First-principles data

* BiSbSeTe2, sheet: MACE-MPA-0+D3(BJ) (machine-learned potential) formation energy from the elements -0.2 eV atom⁻¹
* NbTaSi₂C₄ (No. 156), superlattice with 1/1 periodicity: DFT (PBEsol) formation energy from the elements 0.1 eV atom⁻¹
* Al2SeS, sheet: PBE+D3(BJ) formation energy from the elements -0.7 eV atom⁻¹
* SnMn₃ (No. 194): DFT (PBE) formation energy from the elements 0.1 eV atom⁻¹
* InCuO₂ (No. 156): DFT (PBE) formation energy from the elements -0.8 eV atom⁻¹
* WS₂, nanosheet: PET-MAD-S 1.6+D3(BJ) (machine-learned potential) formation energy from the elements -0.9 eV atom⁻¹
* La2ScAlO6 (P4/mmm), 2 + 2 superlattice: DFT (PBE) formation energy from the elements -3.3 eV atom⁻¹
* Ga₆NbTa (No. 65), superlattice with 1/1 periodicity: PET-OMat-S (machine-learned potential) formation energy from the elements -0.2 eV atom⁻¹